r²SCAN+U predicts that trigonal NiGeF6 [No. 163] has a principal component of the electric field gradient at the nickel site of 0.126 ×10²¹ V/m², a nickel electric field gradient (EFG) asymmetry parameter of 0.00, an absolute value of the nuclear quadrupole coupling constant of nickel of 0.495 MHz, a highest ν_NQR(Ni) of 0.247 MHz, a principal component of the electric field gradient at the germanium site of -0.57 ×10²¹ V/m² and a germanium electric field gradient (EFG) asymmetry parameter of 0.00. r²SCAN gives tetragonal HfPd7Ge2 [No. 139] a principal component of the electric field gradient at the hafnium site of -3.16 ×10²¹ V/m², a hafnium electric field gradient (EFG) asymmetry parameter of 0.00, an absolute value of the nuclear quadrupole coupling constant of hafnium of 257 MHz, a highest ν_NQR(Hf) of 55.1 MHz, a principal component of the electric field gradient at the germanium site of -0.66 ×10²¹ V/m² and a germanium electric field gradient (EFG) asymmetry parameter of 0.00. r²SCAN predicts that CeAgGe [P63mc] has a principal component of the electric field gradient at the silver site of 12.3 ×10²¹ V/m², a silver electric field gradient (EFG) asymmetry parameter of 0.01, a principal component of the electric field gradient at the germanium site of 0.71 ×10²¹ V/m², a germanium electric field gradient (EFG) asymmetry parameter of 0.06, an absolute value of the nuclear quadrupole coupling constant of germanium of 3.39 MHz and a highest ν_NQR(Ge) of 0.564 MHz. r²SCAN+U predicts that monoclinic Cu2GaAlO2(AsO4)2 [No. 4] has a principal component of the electric field gradient at the gallium site of -2.71 ×10²¹ V/m², a gallium electric field gradient (EFG) asymmetry parameter of 0.94, an absolute value of the nuclear quadrupole coupling constant of gallium of 11.2 MHz, a highest ν_NQR(Ga) of 6.37 MHz, a principal component of the electric field gradient at the aluminum site of -0.97 ×10²¹ V/m² and an aluminum electric field gradient (EFG) asymmetry parameter of 0.87. r²SCAN predicts that monoclinic Cs2HfW3O12 [No. 5] has a principal component of the electric field gradient at the cesium site of -1.90 ×10²¹ V/m², a cesium electric field gradient (EFG) asymmetry parameter of 0.52, an absolute value of the nuclear quadrupole coupling constant of cesium of 0.158 MHz, a highest ν_NQR(Cs) of 0.033 MHz, a principal component of the electric field gradient at the hafnium site of -6.52 ×10²¹ V/m² and a hafnium electric field gradient (EFG) asymmetry parameter of 0.11. r²SCAN predicts that triclinic Na3MoO4(IO3) [No. 2] has a principal component of the electric field gradient at the molybdenum site of 1.89 ×10²¹ V/m², a molybdenum electric field gradient (EFG) asymmetry parameter of 0.50, an absolute value of the nuclear quadrupole coupling constant of molybdenum of 1.01 MHz, a highest ν_NQR(Mo) of 0.289 MHz, a principal component of the electric field gradient at the iodine site of -56.0 ×10²¹ V/m² and an iodine electric field gradient (EFG) asymmetry parameter of 0.07. r²SCAN predicts that monoclinic La2RhPdZn [No. 11] has a principal component of the electric field gradient at the zinc site of -3.57 ×10²¹ V/m², a zinc electric field gradient (EFG) asymmetry parameter of 0.15, an absolute value of the nuclear quadrupole coupling constant of zinc of 10.5 MHz and a highest ν_NQR(Zn) of 3.14 MHz. r²SCAN predicts that orthorhombic VCrB [No. 63] has a principal component of the electric field gradient at the vanadium site of -0.87 ×10²¹ V/m², a vanadium electric field gradient (EFG) asymmetry parameter of 0.70, an absolute value of the nuclear quadrupole coupling constant of vanadium of 1.09 MHz, a highest ν_NQR(V) of 0.222 MHz, a principal component of the electric field gradient at the chromium site of -1.23 ×10²¹ V/m² and a chromium electric field gradient (EFG) asymmetry parameter of 0.46. r²SCAN+rVV10 gives indium(II) telluride-I a principal component of the electric field gradient at the tellurium site of -25.7 ×10²¹ V/m² and a tellurium electric field gradient (EFG) asymmetry parameter of 0.45. r²SCAN+U+rVV10 predicts that monoclinic Tl2MoBr4Cl2 [No. 12] has a principal component of the electric field gradient at the chlorine site of 9.73 ×10²¹ V/m², a chlorine electric field gradient (EFG) asymmetry parameter of 0.57, an absolute value of the nuclear quadrupole coupling constant of chlorine of 19.2 MHz and a highest ν_NQR(Cl) of 10.1 MHz. r²SCAN gives hexagonal Zr3NiIr2Zn3 [No. 189] a principal component of the electric field gradient at the zirconium site of 5.22 ×10²¹ V/m², a zirconium electric field gradient (EFG) asymmetry parameter of 0.18, an absolute value of the nuclear quadrupole coupling constant of zirconium of 22.2 MHz, a highest ν_NQR(Zr) of 6.62 MHz, a principal component of the electric field gradient at the nickel site of 1.33 ×10²¹ V/m² and a nickel electric field gradient (EFG) asymmetry parameter of 0.00. r²SCAN predicts that CaPd3Ga5 [Cmcm] has a principal component of the electric field gradient at the calcium site of 1.44 ×10²¹ V/m², a calcium electric field gradient (EFG) asymmetry parameter of 0.48, an absolute value of the nuclear quadrupole coupling constant of calcium of 1.42 MHz and a highest ν_NQR(Ca) of 0.297 MHz. r²SCAN predicts that rhombohedral Sm2H4S [No. 166] has a principal component of the electric field gradient at the sulfur site of 0.39 ×10²¹ V/m², a sulfur electric field gradient (EFG) asymmetry parameter of 0.00, an absolute value of the nuclear quadrupole coupling constant of sulfur of 0.651 MHz and a highest ν_NQR(S) of 0.326 MHz. r²SCAN gives orthorhombic AcPd4Al [No. 65] a principal component of the electric field gradient at the actinium site of 20.1 ×10²¹ V/m², an actinium electric field gradient (EFG) asymmetry parameter of 0.60, a principal component of the electric field gradient at the aluminum site of 2.86 ×10²¹ V/m², an aluminum electric field gradient (EFG) asymmetry parameter of 0.78, an absolute value of the nuclear quadrupole coupling constant of aluminum of 10.2 MHz and a highest ν_NQR(Al) of 2.79 MHz. r²SCAN predicts that monoclinic BaRhIn [No. 12] has a principal component of the electric field gradient at the indium site of 15.9 ×10²¹ V/m², an indium electric field gradient (EFG) asymmetry parameter of 0.38, an absolute value of the nuclear quadrupole coupling constant of indium of 296 MHz and a highest ν_NQR(In) of 48.7 MHz. r²SCAN+rVV10 predicts that trigonal RbAgCeCl6 [No. 163] has a principal component of the electric field gradient at the chlorine site of -4.26 ×10²¹ V/m², a chlorine electric field gradient (EFG) asymmetry parameter of 0.05, an absolute value of the nuclear quadrupole coupling constant of chlorine of 8.42 MHz and a highest ν_NQR(Cl) of 4.21 MHz. r²SCAN predicts that triclinic La6CrSn2S14 [No. 1] has a principal component of the electric field gradient at the chromium site of -4.64 ×10²¹ V/m², a chromium electric field gradient (EFG) asymmetry parameter of 0.10, an absolute value of the nuclear quadrupole coupling constant of chromium of 16.8 MHz and a highest ν_NQR(Cr) of 8.42 MHz. r²SCAN predicts that monoclinic Mn2Pd3Al [No. 10] has a principal component of the electric field gradient at the manganese site of -1.61 ×10²¹ V/m², a manganese electric field gradient (EFG) asymmetry parameter of 0.78, an absolute value of the nuclear quadrupole coupling constant of manganese of 12.8 MHz, a highest ν_NQR(Mn) of 3.52 MHz, a principal component of the electric field gradient at the aluminum site of -0.95 ×10²¹ V/m² and an aluminum electric field gradient (EFG) asymmetry parameter of 0.11. r²SCAN+rVV10 gives cubic Fr2KScI6 [No. 225] a principal component of the electric field gradient at the francium site of 0.00 ×10²¹ V/m², a principal component of the electric field gradient at the potassium site of 0.00 ×10²¹ V/m², a principal component of the electric field gradient at the scandium site of 0.00 ×10²¹ V/m², a principal component of the electric field gradient at the iodine site of 17.3 ×10²¹ V/m², an iodine electric field gradient (EFG) asymmetry parameter of 0.00 and an absolute value of the nuclear quadrupole coupling constant of iodine of 288 MHz. r²SCAN+U gives trigonal SrFeIrO6 [No. 149] a principal component of the electric field gradient at the oxygen site of 6.35 ×10²¹ V/m², an oxygen electric field gradient (EFG) asymmetry parameter of 0.20, an absolute value of the nuclear quadrupole coupling constant of oxygen of 3.93 MHz and a highest ν_NQR(O) of 1.17 MHz. r²SCAN gives tetragonal ScZr2NbO [No. 123] a principal component of the electric field gradient at the scandium site of -1.80 ×10²¹ V/m², a scandium electric field gradient (EFG) asymmetry parameter of 0.00, an absolute value of the nuclear quadrupole coupling constant of scandium of 9.59 MHz, a highest ν_NQR(Sc) of 2.06 MHz, a principal component of the electric field gradient at the zirconium site of -2.45 ×10²¹ V/m² and a zirconium electric field gradient (EFG) asymmetry parameter of 0.15. r²SCAN predicts that La5Ag2Al [I4/mcm] has a principal component of the electric field gradient at the silver site of -6.27 ×10²¹ V/m², a silver electric field gradient (EFG) asymmetry parameter of 0.23 and a principal component of the electric field gradient at the aluminum site of 0.02 ×10²¹ V/m². r²SCAN gives orthorhombic Sc5Sb4Se [No. 71] a principal component of the electric field gradient at the selenium site of -2.03 ×10²¹ V/m² and a selenium electric field gradient (EFG) asymmetry parameter of 0.44. r²SCAN predicts that rhombohedral Ba2Pd6InAs [No. 166] has a principal component of the electric field gradient at the barium site of -2.65 ×10²¹ V/m², a barium electric field gradient (EFG) asymmetry parameter of 0.00, an absolute value of the nuclear quadrupole coupling constant of barium of 15.1 MHz, a highest ν_NQR(Ba) of 7.56 MHz, a principal component of the electric field gradient at the indium site of -28.4 ×10²¹ V/m² and an indium electric field gradient (EFG) asymmetry parameter of 0.00.